Task: estimate the r2SCAN+rVV10 result for AgIn<sub>2</sub>AsSe<sub>2</sub> [Cm, No. 8].
Answer: E<sub>form</sub> -0.4 eV atom⁻¹